Calculated properties

According to hybrid DFT (HSE06), PbTl2MoWO8 (space group R3m) has a formation energy of -1.69 eV atom⁻¹.

According to PET-OMat-S (machine-learned potential), Co3AsO8 (space group R-3m) has a K_0 of 101 GPa.

According to PET-OMAD-S (machine-learned potential), the Ag-In compound Ag7In (space group Pmmm) has a V/N of 17.2 Å^3/atom.

According to optB88-vdW, palladium platinum selenide (PdPt3Se8) (space group R-3) (+2.4% biaxial strain in the (0001) plane, other dimensions held) has a DOS near E_F (about ±0.4 eV) of 0.654 states/eV per atom.

According to PET-OMat-S (machine-learned potential), titanium aluminum telluride (Ti3AlTe6) (space group R-3) has a V/N of 26.2 Å^3/atom.

At the DFT (LDA) level, Sb2S3 (space group R-3c) (at 0.5 GPa) (remark: doubtful) shows a m_e* of 0.29 m0.

At the PET-OMAD-S (machine-learned potential) level, ordered YP0.8Sb0.2 (space group R-3m) (-4.5% biaxial strain in the (10-10) plane, other dimensions held) shows a strain energy of 65.36 meV per atom and a half-trace of the in-plane stress tensor (compression negative) of -11.02 GPa.

According to rVV10, BiSb3S3 (space group R-3m) has a V/N of 28.0 Å^3/atom.

According to hybrid DFT (HSE06), Cu2Ag2EuBaGe4 (space group C222) (-1% uniaxial strain along [001]) has a net magnetization of 0.70 μ_B/atom.

At the rVV10 level, C6H6F8O6 (space group C2/c) (at 3 GPa) shows an orientationally averaged effective hole mass (harmonic average) of 2.187 m0.

According to DFT-PBEsol, ordered Hg0.4Cd0.6S0.6Te0.4 (space group R3m) has a Voigt–Reuss–Hill shear modulus of 14.51 GPa, a Young's modulus (Voigt–Reuss–Hill average) of 39.70 GPa, a C11 of 73.88 GPa, a C12 of 39.15 GPa, a C13 of 35.67 GPa and a C33 of 83.11 GPa.

At the DFT (r2SCAN) level, the Y-Zn-In compound YZnIn (space group P-62m) shows a DOS near E_F (about ±0.2 eV) of 0.143 states/eV per atom and a ΔE relative to C2/m of 30.26 meV per atom.

According to vdW-DF2, hafnium scandium nitride (Hf2ScN) (space group R3m) has a DOS near E_F (about ±0.2 eV) of 0.850 states/eV per atom and an average Fermi velocity of 2.327 10⁵ m/s.

According to GLLB-SC, C24H22N2O4 (space group P-1) has an orientationally averaged effective hole mass (harmonic average) of 3.199 m0.

At the mBEEF level, SbSe2 (space group P-3m1) shows a calculated band-gap energy of 0.00 eV.

According to PBEsol+DMFT, Hf2TiPd2Ni2P4 (space group Pm) (at 8 GPa) has a calculated band-gap energy of 0.00 eV.